Calculated properties

DFT (r2SCAN) gives amorphous Mg0.9Hf0.1O0.94N0.1 on GaN (remark: a learned potential made the glass) an insulator density of 3.842 g/cm³ and an insulator's optical permittivity of 3.241.